Pb5Sn2Se7 (space group Immm), neutral vacant Se site (site 4 of 4), 28-atom cell, from the pure elements
functional: DFT-HSE06
remark: doubtful: it includes the strain energy of another functional's geometry
ΔEf: 2.4 eV

TiFe3C (space group Pm-3m), neutral vacant C site, 35-atom cell, from the pure elements
functional: MACE-MPA-0 (machine-learned potential)
ΔEf: 0.3 eV

ScPtGa (space group P-6m2), neutral Ga vacancy, 36-atom cell, from the pure elements
functional: r2SCAN+rVV10
remark: doubtful: the cells may differ in a second way, such as a distortion that only some of them made, so their differences needn't come from the stated change
ΔEf: 2.0 eV

Lu2GeSiO7 (space group Cm), neutral Cu in an interstitial position, 33-atom cell, from the pure elements
functional: DFT-PBEsol
ΔEf: 3.8 eV

YGa3 (space group C2/m), neutral He in an interstitial position, 36-atom cell, Y-rich
functional: N12
remark: doubtful: it includes the strain energy of another functional's geometry
ΔEf: 2.5 eV

TiNbF6 (space group Fm-3m), neutral native Ti interstitial, 32-atom cell, from the pure elements
functional: DFT-r2SCAN
ΔEf: 3.1 eV

Ta3W3B4 (space group C2), neutral vacant B site (site 2 of 3), 30-atom cell, from the pure elements
functional: r2SCAN+rVV10
remark: doubtful: it includes the strain energy of another functional's geometry
ΔEf: 2.3 eV

SrRh6SiAs3 (space group P-6m2), neutral vacant As site, 33-atom cell, from the pure elements
functional: DFT-PBEsol
ΔEf: 2.9 eV

Hf2Sn2S5Se3 (space group Pm), neutral vacant Se site (site 1 of 3), 24-atom cell, from the pure elements
functional: DFT-r2SCAN
remark: doubtful: it includes the strain energy of another functional's geometry
ΔEf: 1.6 eV

PdNiGe (space group P4/nmm), neutral N in an interstitial position, 24-atom cell, from the pure elements
functional: SevenNet-l3i5 (machine-learned potential)
remark: doubtful
ΔEf: 2.1 eV

MgY2HfO6 (space group R3), neutral Mg-on-Hf antisite, 40-atom cell, from the pure elements
functional: MACE-MPA-0 (machine-learned potential)
ΔEf: 6.5 eV

LaPdGa (space group P-6m2), neutral H in an interstitial position, 36-atom cell, from the pure elements
functional: PET-OMat-S (machine-learned potential)
ΔEf: -0.3 eV

Ga8As3Sb5 (space group Pm), neutral vacant Sb site (site 1 of 5), 32-atom cell, from the pure elements
functional: DFT-PBEsol
remark: doubtful: a label or description may not fit the structure that was computed
ΔEf: 2.4 eV

Pb7Se4Te3 (space group Cm), neutral native Te interstitial, 42-atom cell, from the pure elements
functional: MS2
remark: doubtful: it includes the strain energy of another functional's geometry
ΔEf: 1.6 eV

Ni2Sn3 (space group P6_3/mmc), neutral vacant Sn site (10-fold site), 30-atom cell, Sn-rich
functional: rMS-RPBEl
remark: doubtful: it includes the strain energy of another functional's geometry
ΔEf: 1.7 eV

LiSc2NbO6 (space group R3), neutral Nb vacancy, 40-atom cell, from the pure elements
functional: DFT-PBEsol
ΔEf: 17.0 eV

CaAg2AlS4 (space group I-42m), neutral vacant Ag site, 32-atom cell, from the pure elements
functional: DFT-r2SCAN
ΔEf: 0.8 eV

Ru2RhAl3 (space group P-3m1), neutral vacant Ru site, 36-atom cell, from the pure elements
functional: MACE-MPA-0 (machine-learned potential)
ΔEf: 1.5 eV

Sc4RuIr3 (space group I4/mmm), neutral Ru-on-Ir antisite (site 2 of 2), 32-atom cell, from the pure elements
functional: r2SCAN+D3(BJ)-ATM+SOC
remark: doubtful: it includes the strain energy of another functional's geometry
ΔEf: 1.0 eV

GaAl7N8 (space group Amm2), neutral Ga vacancy, 64-atom cell, from the pure elements
functional: DFT (LDA)
remark: doubtful: it includes the strain energy of another functional's geometry
ΔEf: 6.3 eV

Hf4AuS8 (space group I-4m2), neutral native Au interstitial, 26-atom cell, from the pure elements
functional: r2SCAN+rVV10
remark: doubtful: it includes the strain energy of another functional's geometry
ΔEf: 1.2 eV

ZrNbTe4 (space group P-3m1), neutral Te-on-Nb antisite, 24-atom cell, from the pure elements
functional: rVV10
ΔEf: 2.6 eV

Ta2Mo2S5Se3 (space group P3m1), neutral S-on-Se antisite (site 2 of 3), 48-atom cell, from the pure elements
functional: PET-OMat-S (machine-learned potential)
remark: doubtful: it includes the strain energy of another functional's geometry
ΔEf: -0.3 eV

CrMnRuSb (space group F-43m), neutral vacant Mn site, 32-atom cell, from the pure elements
functional: MACE-MPA-0 (machine-learned potential)
ΔEf: 1.2 eV

V12NiSi3 (space group Pmmm), neutral Si-on-vanadium antisite (site 1 of 5), 32-atom cell, from the pure elements
functional: DFT-PBEsol
ΔEf: -0.8 eV

Sc5Sb4Se (space group Immm), neutral Se-on-Sb antisite (site 1 of 2), 30-atom cell, from the pure elements
functional: DFT-HSE06
remark: doubtful: it includes the strain energy of another functional's geometry
ΔEf: -1.1 eV

Sr2CaMoN4 (space group Pmn2_1), neutral vacant Ca site, 32-atom cell, from the pure elements
functional: DFT-r2SCAN
ΔEf: 6.0 eV

WMo14Al (space group P4/mmm), neutral vacant Mo site (site 2 of 5), 32-atom cell, from the pure elements
functional: DFT-HSE06
remark: doubtful: it includes the strain energy of another functional's geometry
ΔEf: 4.2 eV

VNi2Al (space group P4/mmm), neutral V vacancy, 32-atom cell, from the pure elements
functional: DFT-HSE06
remark: doubtful: it includes the strain energy of another functional's geometry
ΔEf: 2.2 eV

Ti3Ni3Ge2Si (space group P-62m), neutral Si-on-Ge antisite, 27-atom cell, from the pure elements
functional: r2SCAN-L
remark: doubtful: it includes the strain energy of another functional's geometry
ΔEf: -0.4 eV

Hf5Mo5Ge6 (space group P321), neutral vacant Mo site (13-fold site), 32-atom cell, from the pure elements
functional: PET-MAD-S 1.6 (machine-learned potential)
ΔEf: 1.3 eV

Sn2GeSi (space group P-3m1), neutral Ge-on-Sn antisite (next to 1 Ge and 3 Sn), 32-atom cell, from the pure elements
functional: DFT-HSE06
remark: doubtful: it includes the strain energy of another functional's geometry
ΔEf: -0.2 eV